r2SCAN meta-GGA run on PdPt15Cu4 [P4/mmm] finished: reflectivity for light of wavelength 450 nm = 68 %, reflectivity for light of wavelength 550 nm = 74 %, reflectivity for light of wavelength 633 nm = 75 %, reflectivity for light of wavelength 650 nm = 75 %
r2SCAN meta-GGA run on Sr₂Au₃Ga₄Sn intermetallic [P-4m2, #115] finished: reflectivity for light of wavelength 450 nm = 53 %, reflectivity for light of wavelength 550 nm = 59 %, reflectivity for light of wavelength 633 nm = 62 %, reflectivity for light of wavelength 650 nm = 61 %
r2SCAN meta-GGA run on NiCu₆Au intermetallic [P4/mmm, #123] finished: reflectivity for light of wavelength 450 nm = 59 %, reflectivity for light of wavelength 550 nm = 67 %, reflectivity for light of wavelength 633 nm = 69 %, reflectivity for light of wavelength 650 nm = 70 %
r2SCAN meta-GGA run on Nb₂V₅Mo₄ intermetallic [P-1, #2] finished: reflectivity for light of wavelength 450 nm = 56 %, reflectivity for light of wavelength 550 nm = 60 %, reflectivity for light of wavelength 633 nm = 61 %, reflectivity for light of wavelength 650 nm = 62 %
r2SCAN meta-GGA run on Ag₅Au₄Al₂ intermetallic [P2/m, #10] finished: reflectivity for light of wavelength 450 nm = 64 %, reflectivity for light of wavelength 550 nm = 70 %, reflectivity for light of wavelength 633 nm = 72 %, reflectivity for light of wavelength 650 nm = 72 %
r2SCAN meta-GGA run on MgCuAl intermetallic [Fmmm, #69] finished: reflectivity for light of wavelength 450 nm = 74 %, reflectivity for light of wavelength 550 nm = 74 %, reflectivity for light of wavelength 633 nm = 71 %, reflectivity for light of wavelength 650 nm = 70 %
r2SCAN meta-GGA run on SrZn₂ intermetallic [P6/mmm, #191] finished: reflectivity for light of wavelength 450 nm = 64 %, reflectivity for light of wavelength 550 nm = 65 %, reflectivity for light of wavelength 633 nm = 71 %, reflectivity for light of wavelength 650 nm = 74 %
r2SCAN meta-GGA run on Ag₅Ga₃ intermetallic [P-4m2, #115] finished: reflectivity for light of wavelength 450 nm = 74 %, reflectivity for light of wavelength 550 nm = 73 %, reflectivity for light of wavelength 633 nm = 73 %, reflectivity for light of wavelength 650 nm = 74 %
r2SCAN meta-GGA run on TaW₅Mo₂ intermetallic [Pbam, #55] finished: reflectivity for light of wavelength 450 nm = 53 %, reflectivity for light of wavelength 550 nm = 53 %, reflectivity for light of wavelength 633 nm = 58 %, reflectivity for light of wavelength 650 nm = 59 %
r2SCAN meta-GGA run on HfTaGa intermetallic [Fmmm, #69] finished: reflectivity for light of wavelength 450 nm = 48 %, reflectivity for light of wavelength 550 nm = 49 %, reflectivity for light of wavelength 633 nm = 50 %, reflectivity for light of wavelength 650 nm = 50 %
r2SCAN meta-GGA run on UBC [Cmcm, #63] finished: reflectivity for light of wavelength 450 nm = 41 %, reflectivity for light of wavelength 550 nm = 50 %, reflectivity for light of wavelength 633 nm = 55 %, reflectivity for light of wavelength 650 nm = 55 %
r2SCAN meta-GGA run on Sr₂MgPt₄In₃ intermetallic [P-4m2, #115] finished: reflectivity for light of wavelength 450 nm = 45 %, reflectivity for light of wavelength 550 nm = 63 %, reflectivity for light of wavelength 633 nm = 67 %, reflectivity for light of wavelength 650 nm = 67 %
r2SCAN meta-GGA run on titanium tantalum silicide TiTa₂Si [Cmcm, #63] finished: reflectivity for light of wavelength 450 nm = 51 %, reflectivity for light of wavelength 550 nm = 54 %, reflectivity for light of wavelength 633 nm = 54 %, reflectivity for light of wavelength 650 nm = 54 %
r2SCAN meta-GGA run on magnesium palladium telluride MgPdTe [Pnma, #62] finished: reflectivity for light of wavelength 450 nm = 38 %, reflectivity for light of wavelength 550 nm = 36 %, reflectivity for light of wavelength 633 nm = 37 %, reflectivity for light of wavelength 650 nm = 38 %
r2SCAN meta-GGA run on Pt₃Cu₂Zn intermetallic [P-3m1, #164] finished: reflectivity for light of wavelength 450 nm = 55 %, reflectivity for light of wavelength 550 nm = 63 %, reflectivity for light of wavelength 633 nm = 62 %, reflectivity for light of wavelength 650 nm = 61 %
r2SCAN meta-GGA run on hafnium rhenium silicide HfReSi [P-62m, #189] finished: reflectivity for light of wavelength 450 nm = 55 %, reflectivity for light of wavelength 550 nm = 53 %, reflectivity for light of wavelength 633 nm = 49 %, reflectivity for light of wavelength 650 nm = 48 %
r2SCAN meta-GGA run on VMo₂ intermetallic [Cmcm, #63] finished: reflectivity for light of wavelength 450 nm = 56 %, reflectivity for light of wavelength 550 nm = 60 %, reflectivity for light of wavelength 633 nm = 60 %, reflectivity for light of wavelength 650 nm = 61 %
r2SCAN meta-GGA run on SrLaIn₂ intermetallic [P2₁/m, #11] finished: reflectivity for light of wavelength 450 nm = 43 %, reflectivity for light of wavelength 550 nm = 50 %, reflectivity for light of wavelength 633 nm = 51 %, reflectivity for light of wavelength 650 nm = 50 %
r2SCAN+rVV10 run on SrLa4Te5 [C2/m] finished: reflectivity for light of wavelength 450 nm = 16 %, reflectivity for light of wavelength 550 nm = 14 %, reflectivity for light of wavelength 633 nm = 22 %, reflectivity for light of wavelength 650 nm = 23 %
r2SCAN+rVV10 run on La₄PSe₃ [Cmmm, #65] finished: reflectivity for light of wavelength 450 nm = 21 %, reflectivity for light of wavelength 550 nm = 13 %, reflectivity for light of wavelength 633 nm = 9 %, reflectivity for light of wavelength 650 nm = 12 %
r2SCAN+rVV10 run on TeSe [I4/m, #87] finished: reflectivity for light of wavelength 450 nm = 62 %, reflectivity for light of wavelength 550 nm = 58 %, reflectivity for light of wavelength 633 nm = 58 %, reflectivity for light of wavelength 650 nm = 58 %
r2SCAN meta-GGA run on Ta₃Ga₂ intermetallic [P4/mbm, #127] finished: reflectivity for light of wavelength 450 nm = 46 %, reflectivity for light of wavelength 550 nm = 47 %, reflectivity for light of wavelength 633 nm = 50 %, reflectivity for light of wavelength 650 nm = 50 %
r2SCAN meta-GGA run on yttrium indium oxide Y₃InO [C2/c, #15] finished: reflectivity for light of wavelength 450 nm = 47 %, reflectivity for light of wavelength 550 nm = 44 %, reflectivity for light of wavelength 633 nm = 48 %, reflectivity for light of wavelength 650 nm = 49 %
r2SCAN meta-GGA run on aluminum titanium nitride AlTiN₂ [P4/mmm, #123] finished: reflectivity for light of wavelength 450 nm = 13 %, reflectivity for light of wavelength 550 nm = 12 %, reflectivity for light of wavelength 633 nm = 68 %, reflectivity for light of wavelength 650 nm = 76 %
r2SCAN meta-GGA run on praseodymium vanadium germanide PrVGe₃ [P6₃/mmc, #194] finished: reflectivity for light of wavelength 450 nm = 55 %, reflectivity for light of wavelength 550 nm = 57 %, reflectivity for light of wavelength 633 nm = 56 %, reflectivity for light of wavelength 650 nm = 56 %
r2SCAN meta-GGA run on Y2Rh2Sn3 [C2/m] finished: reflectivity for light of wavelength 450 nm = 48 %, reflectivity for light of wavelength 550 nm = 48 %, reflectivity for light of wavelength 633 nm = 51 %, reflectivity for light of wavelength 650 nm = 51 %
r2SCAN meta-GGA run on Nb₂Be₁₇ intermetallic [R-3m, #166] finished: reflectivity for light of wavelength 450 nm = 45 %, reflectivity for light of wavelength 550 nm = 48 %, reflectivity for light of wavelength 633 nm = 51 %, reflectivity for light of wavelength 650 nm = 51 %
r2SCAN meta-GGA run on La₃Pt₂Zn₄ intermetallic [C2/m, #12] finished: reflectivity for light of wavelength 450 nm = 42 %, reflectivity for light of wavelength 550 nm = 59 %, reflectivity for light of wavelength 633 nm = 71 %, reflectivity for light of wavelength 650 nm = 72 %
r2SCAN meta-GGA run on La₂NiCu₂ intermetallic [C2/m, #12] finished: reflectivity for light of wavelength 450 nm = 53 %, reflectivity for light of wavelength 550 nm = 56 %, reflectivity for light of wavelength 633 nm = 60 %, reflectivity for light of wavelength 650 nm = 60 %
r2SCAN meta-GGA run on HoNiSn intermetallic [P-62m, #189] finished: reflectivity for light of wavelength 450 nm = 45 %, reflectivity for light of wavelength 550 nm = 47 %, reflectivity for light of wavelength 633 nm = 57 %, reflectivity for light of wavelength 650 nm = 56 %
r2SCAN meta-GGA run on LaIrCuGa₂ intermetallic [P4/nmm, #129] finished: reflectivity for light of wavelength 450 nm = 52 %, reflectivity for light of wavelength 550 nm = 53 %, reflectivity for light of wavelength 633 nm = 54 %, reflectivity for light of wavelength 650 nm = 55 %
r2SCAN meta-GGA run on Ba₂Pd₆SiP [R-3m, #166] finished: reflectivity for light of wavelength 450 nm = 47 %, reflectivity for light of wavelength 550 nm = 46 %, reflectivity for light of wavelength 633 nm = 46 %, reflectivity for light of wavelength 650 nm = 45 %